First-principles data

[ωB97X-D3(BJ)] gaseous GaH3(thf)⁺, doublet, cation of: trihydrido(tetrahydrofuran)gallium: shortest Ga–H bond length (central atom to ligand) = 1.529 Å, longest Ga(center)–H(ligand) distance = 1.658 Å, r(Ga-O) = 1.918 Å, narrowest H–Ga–H angle = 62 deg, largest hydrogen–gallium–hydrogen bond angle = 135 deg, smallest H–Ga–O bond angle = 103 deg
[ωB97X-D3(BJ)] gaseous GaH2(OSiMe3)⁻, doublet, anion of: dihydrido(trimethylsiloxo)gallium: shortest Ga–H bond length (central atom to ligand) = 1.619 Å, longest Ga(center)–H(ligand) distance = 1.629 Å, r(Ga-O) = 1.902 Å, θ_H-Ga-H = 114 deg, smallest H–Ga–O bond angle = 106 deg, max. bond angle H-Ga-O = 107 deg